Computed values

r²SCAN+rVV10 predicts that MoS2 (molybdenum(IV) sulfide) (P6_3/mmc) (2H phase, sheared along [2-1-10] on (0001), remaining stresses zero) has a relative volume change at 1.4% shear strain of 0.0 %, a relative volume change at 3.5% shear strain of 0.3 %, a relative volume change at 5.2% shear strain of 0.5 %, a relative volume change at 6.1% shear strain of 0.7 %, a relative volume change at 7% shear strain of 1.0 % and a relative volume change at 7.9% shear strain of 1.1 %. r²SCAN gives WC (tungsten monocarbide) (P-6m2) (WC prototype, tensile loading in the [0001] direction at fixed hydrostatic pressure P = 8 GPa, other stresses relaxed, stress and strain referenced to equilibrium at P) (remark: past the first instability in r2SCAN) a dilatation at 15% applied strain in tension of 9.9 %, a dilatation at 17.5% applied strain in tension of 11.5 %, a dilatation at 20% applied strain in tension of 13.1 %, a dilatation at 22.5% applied strain in tension of 14.4 %, a dilatation at 25% applied strain in tension of 15.6 % and a dilatation at 27.5% applied strain in tension of 16.9 %. r²SCAN gives an ordered alloy with O on 1 of 16 Ge sites in Ge (germanium) (Fd-3m) (neutral Imm2 Ge15O cell, uniaxial tension along [111], other stress components relaxed) (remark: the cell distorts with no load, and only one orientation of that was followed) a dilatation at 15% applied strain in tension of 11.7 %, a dilatation at 17.5% applied strain in tension of 13.8 %, a dilatation at 20% applied strain in tension of 15.8 % and a dilatation at 22.5% applied strain in tension of 18.3 %. r²SCAN predicts that Ni3Si (Pm-3m) (L12 structure, in tension along [110], other stresses relaxed) (remark: past the first instability in r2SCAN) has a dilatation at 5% applied strain in tension of 2.1 %, a dilatation at 7.5% applied strain in tension of 2.9 %, a dilatation at 8.1% applied strain in tension of 3.0 %, a dilatation at 8.8% applied strain in tension of 3.1 %, a dilatation at 9.3% applied strain in tension of 3.2 % and a dilatation at 10% applied strain in tension of 3.3 %. r²SCAN gives TiAl3 (I4/mmm) (D022 structure, in tension along [110], other stresses relaxed) (remark: run without spin, though a magnetic state lies lower at the highest stress) a dilatation at 1% applied strain in tension of 0.8 %, a dilatation at 2.5% applied strain in tension of 2.0 %, a dilatation at 5% applied strain in tension of 3.9 %, a dilatation at 7.5% applied strain in tension of 5.7 %, a dilatation at 10% applied strain in tension of 7.5 % and a dilatation at 12.5% applied strain in tension of 9.0 %. r²SCAN predicts that CuAl2 (copper dialuminide) (I4/mcm) (C16 phase, pure shear stress on the (011) plane in the [11-1] direction) has a relative volume change at 1.4% shear strain of 0.0 %, a relative volume change at 3.5% shear strain of 0.1 %, a relative volume change at 5.2% shear strain of 0.1 %, a relative volume change at 6.1% shear strain of 0.2 %, a relative volume change at 7% shear strain of 0.3 % and a relative volume change at 10.5% shear strain of 0.7 %. r²SCAN predicts that LiF (lithium fluoride) (Fm-3m) (tensile axis ∥ [100], all other σij = 0) (remark: past the first instability in r2SCAN) has a dilatation at 10% applied strain in tension of 5.6 %, a dilatation at 12.5% applied strain in tension of 7.2 %, a dilatation at 15% applied strain in tension of 8.8 %, a dilatation at 17.5% applied strain in tension of 10.6 %, a dilatation at 20% applied strain in tension of 12.4 % and a dilatation at 22.5% applied strain in tension of 14.2 %. r²SCAN predicts that CoAl (Pm-3m) (under a constant hydrostatic pressure of 8 GPa, in shear on (110) along [001], other stresses relaxed, stress and strain counted from the hydrostatic state) (remark: run without spin, though a magnetic state lies lower at the highest stress) has a relative volume change at 1.4% shear strain of 0.0 %, a relative volume change at 3.5% shear strain of 0.1 %, a relative volume change at 7% shear strain of 0.4 %, a relative volume change at 10.5% shear strain of 0.8 %, a relative volume change at 14% shear strain of 1.4 % and a relative volume change at 17.5% shear strain of 2.0 %.